Simulation summary

Formula, System, Theory, Vertical rise Δz of Si at 9.34 fs [Å], Vertical rise Δz of Si at 18.02 fs [Å], Vertical rise Δz of Si at 27.41 fs [Å], Vertical rise Δz of Si at 37.96 fs [Å], Vertical rise Δz of Si at 50.81 fs [Å], Vertical rise Δz of Si at 69.84 fs [Å]
adsorbate-free Si0.5Ge0.5(100) with p(2×2) dimer buckling, "recoil ejection of Si from the surface, kick 25° from the outward normal at a random open azimuth to the Si atom, which has 3 Si-Ge bonds to the surface and lies 0.88 Å below the highest atom, 1.22 nm² cell at 0 K, one trajectory after a recoil of 6.818 eV", r2SCAN molecular dynamics, 0.57, 1.06, 1.55, 2.04, 2.51, 3.05